Within DFT-PBEsol, tetragonal Zr₂AgIn (110) in P4/mmm (film 8.8 angstroms in thickness) is found to have a surface formation energy of 1.58 J/m2.

tetragonal CaMgGe (001) in P4/nmm (film 14.6 angstroms in thickness) was studied in HSE12s (remark: doubtful: it includes the strain energy of another functional's geometry), where its surface formation energy equals 0.54 J/m2.

monoclinic Sr₂ScZrO₆ (010) in P2₁/c (film 11.6 angstroms in thickness) was studied in DFT-r2SCAN, where its surface formation energy equals 1.15 J/m2.

The (101) surface of Ba3Sr4 in I4/mmm (4.7 Å film) was studied in PET-MAD-S 1.6 (machine-learned potential), where its surface formation energy equals 0.38 J/m2.

cubic TiVFeCo (110) in F4̄3m (film 4.1 angstroms in thickness) was studied in DFT-PBEsol, where its surface formation energy equals 2.27 J/m2.

Within DFT-PBEsol, the (100) surface of CaNiRuGe2 in I-4m2 (4.0 Å film) is found to have a surface formation energy of 1.55 J/m2.

The (100) surface of ZrRhCuSi2 in I-4m2 (7.5 Å film) was studied in DFT-PBEsol, where its surface formation energy equals 2.32 J/m2.

orthorhombic Hf₂TaGe₆ (001) in C222 (film 20.7 angstroms in thickness) was studied in HSE03 (remark: doubtful: it includes the strain energy of another functional's geometry), where its surface formation energy equals 1.73 J/m2.

hexagonal ZrTaAlC (101̄0) in P6₃mc (film 8.2 angstroms in thickness) was studied in DFT-r2SCAN, where its surface formation energy equals 2.66 J/m2.

Within DFT-PBEsol, monoclinic TaNb₂W₈ (100) in C2/m (film 7.8 angstroms in thickness) is found to have a surface formation energy of 3.58 J/m2.

The (100) surface of Na2TlPS4 in I-42m (7.0 Å film) was studied in r²SCAN+rVV10, where its surface formation energy equals 0.39 J/m2.

trigonal MgScCu₂Ga₂ (112̄0) in P3̄m1 (film 4.2 angstroms in thickness) was studied in vdW-DF3-opt1 (remark: doubtful: it includes the strain energy of another functional's geometry), where its surface formation energy equals 1.43 J/m2.

The (11-20) surface of KZnP in P63/mmc (8.1 Å film) was studied in HISS (remark: doubtful: it includes the strain energy of another functional's geometry), where its surface formation energy equals 0.58 J/m2.

Within DFT-r2SCAN, the (11-20) surface of Ti4InSbN2 in P-6m2 (6.3 Å film) is found to have a surface formation energy of 1.50 J/m2.

orthorhombic RuIr (001) in Pmma (film 18.8 angstroms in thickness) was studied in DFT-PBEsol, where its surface formation energy equals 3.19 J/m2.

cubic Co₆BSn₂ (111) in Fm3̄m (film 12.9 angstroms in thickness) was studied in DFT-r2SCAN (remark: doubtful), where its surface formation energy equals 1.22 J/m2.

The (110) surface of Ti4VPd3 in P4/mmm (6.1 Å film) was studied in DFT-HSE06 (remark: doubtful: it includes the strain energy of another functional's geometry), where its surface formation energy equals 1.89 J/m2.

Within GAM, monoclinic Ta₂S₃ (110) in P2₁/m (film 11.4 angstroms in thickness) (remark: doubtful: it includes the strain energy of another functional's geometry) is found to have a surface formation energy of 1.04 J/m2.

Within PBEsol+D3(BJ), the (101) surface of Ga2Sn2Bi in I4/mmm (11.2 Å film) (remark: doubtful: it includes the strain energy of another functional's geometry) is found to have a surface formation energy of 0.86 J/m2.

Within MACE-MPA-0 (machine-learned potential), tetragonal Au₄InSnSb₂ (100) in I4/mmm (film 11.3 angstroms in thickness) is found to have a surface formation energy of 0.30 J/m2.

Within PET-OMat-S (machine-learned potential), tetragonal CuGaAl (101) in P4/nmm (film 9.9 angstroms in thickness) is found to have a surface formation energy of 1.00 J/m2.

hexagonal Ba₃CrN₃ (0001) in P6₃/m (film 13.5 angstroms in thickness) was studied in DFT-PBEsol, where its surface formation energy equals 0.58 J/m2.

rhombohedral Ru₂CoNi₂Al₃ (112̄0) in R3m (film 6.1 angstroms in thickness) was studied in BLYP (remark: doubtful: it includes the strain energy of another functional's geometry), where its surface formation energy equals 1.51 J/m2.

Within DFT-HSE06, the (110) surface of ScZrZn2 in P4/mmm (6.9 Å film) (remark: doubtful: it includes the strain energy of another functional's geometry) is found to have a surface formation energy of 1.61 J/m2.